* single Mo adatom on W(110) with 0.25 ML Si substituted into the top layer: r²SCAN+rVV10 (remark: the added element's arrangement is assumed) ΔEex (exchange with a surface atom) -1.391 eV
* a single Mo adatom on Co(0001) with Bi in a quarter of its top layer: RPBE (remark: the adatom is metastable, as it's lower once it enters or rearranges the surface; the added element's arrangement is assumed) ΔEex (exchange with a surface atom) -2.140 eV
* Mo/Al(110) (single adatom): r²SCAN+rVV10 (remark: the adatom is metastable, as it's lower once it enters or rearranges the surface) ΔEex (exchange with a surface atom) -1.280 eV
* single W adatom on Mo(110) with 0.25 ML Co substituted into the top layer: GGA-PBEsol (remark: the added element's arrangement is assumed) ΔEex (exchange with a surface atom) -0.351 eV
* single Ru atom adsorbed on the Ti(0001) surface at a biaxial tensile strain of 3%: GGA-PBEsol ΔEex (exchange with a surface atom) -0.254 eV
* isolated Cu atom adsorbed on Ru(0001) covered by two pseudomorphic Al overlayers: r²SCAN+rVV10 (remark: the adatom is metastable, as it's lower once it enters or rearranges the surface; probably depends on the cell's size; the added element's arrangement is assumed) ΔEex (exchange with a surface atom) -2.791 eV